First-principles data

Within r2SCAN meta-GGA, the (1 0 0) facet of tetragonal Mn2Fe5GaN8 (I4/mmm) is found to have a surface energy of 1.64 J/m2.
Within r2SCAN meta-GGA, the (112) surface of MgSc2NbO5N (P1) is found to have a surface energy of 1.48 J/m2.
The (1 1 1) facet of tetragonal Ti3W5Ir2 (P4/mmm) was studied in r2SCAN meta-GGA, where its surface energy equals 2.91 J/m2.
The (11-21) facet of hexagonal Ba2Sr3Si7 (P-62m) was studied in r2SCAN meta-GGA, where its surface energy equals 0.64 J/m2.
Within r2SCAN meta-GGA, the (110) surface of Cd3InCr8AsSe3S12 (Pm) (remark: may be polar) is found to have a surface energy of 0.72 J/m2.
Within r2SCAN meta-GGA, the (100) surface of Mn7Pd9 (I4/mmm) is found to have a surface energy of 1.72 J/m2.
Within r2SCAN meta-GGA, the (10-12) facet of hexagonal Y2NiAs2 (P6_3/mmc) (nonmagnetic calculation) is found to have a surface energy of 1.30 J/m2.
Within r2SCAN meta-GGA, the (0 0 1) facet of monoclinic Cs2Se2O7 (P2_1) is found to have a surface energy of 0.10 J/m2.
The (20-21) facet of hexagonal TiNb3Be2B6 (P6/mmm) was studied in r2SCAN meta-GGA, where its surface energy equals 2.99 J/m2.
Within r2SCAN meta-GGA, the (0 0 1) facet of tetragonal FePd2Ga7 (I4/mmm) is found to have a surface energy of 1.02 J/m2.
The (01-11) surface of MgAlNbWN4 (P3m1) was studied in r2SCAN meta-GGA, where its surface energy equals 2.33 J/m2.
The (1 0 0) facet of cubic AsTeBr (F-43m) was studied in r2SCAN+rVV10, where its surface energy equals 0.27 J/m2.